Computed values

Task: estimate the ωB97M-V/SMD//B3LYP-D4 result for the second transition state in the aqueous oxidation of the Si-Ge bond of Si(GeH3)(OH)2-GeH3 (a cluster model of SiGe) by HO2⁻ (no further explicit waters, etchant at 1 mol/L, multistep oxidation; at this point: Ge-O forms, Si-Ge breaks, O-O breaks and H transfer).
Answer: Si-Ge Wiberg bond order (bond to the leaving group) 0.62, intrinsic atomic orbital charge on the central Si 1.35 e and intrinsic atomic orbital charge on the leaving Ge 0.11 e

Q: What does ωB97M-V/SMD//B3LYP-D4 give for aqueous-phase Si(OH)₃-Ge(SiH₃)₃ (reactant state, dash marks the bond to be attacked)?
A: The Si-Ge Wiberg bond order (bond to the leaving group) is 0.87, the intrinsic atomic orbital charge on the central Si is 1.62 e, the intrinsic atomic orbital charge on the leaving Ge is -0.40 e, the HOMO energy is -9.529 eV and the LUMO energy (may be a diffuse state) is 0.703 eV.

Task: estimate the ωB97M-V/SMD//B3LYP-D4 result for the second activated complex formed as HF splits the silicon–germanium bond of Si(OH)₂F-GeH₃ (a cluster mimicking SiGe) in aqueous solution (3 further explicit waters, etchant at 1 mol/L, associative path; at this point: Si-Ge breaks).
Answer: Si-Ge Wiberg bond order (bond to the leaving group) 0.20, intrinsic atomic orbital charge on the central Si 2.00 e and intrinsic atomic orbital charge on the leaving Ge -0.37 e

Q: What does ωB97M-V/SMD//B3LYP-D4 give for the first Si-Ge hydrolysis transition state (SiGe cluster model Si(OH)F₂-GeH₃, aqueous) (3 further explicit waters, in pure water, associative path; at this point: Si-O forms and 2 H transfers)?
A: The Si-Ge Wiberg bond order (bond to the leaving group) is 0.85, the intrinsic atomic orbital charge on the central Si is 1.65 e, the intrinsic atomic orbital charge on the leaving Ge is 0.09 e and the Si-O Wiberg bond order (forming bond) is 0.51.